Computed values

Task: estimate the DSH result for ZrS2 (space group R-3m).
Answer: calculated band gap Eg 1.8 eV
Experimentally, ZrS2 (C6, P-3m1) has a band gap of 1.68 eV (indirect).

Task: estimate the DFT-LDA result for Pt2Pd2Zn (space group C2/m).
Answer: calculated band gap Eg 0.0 eV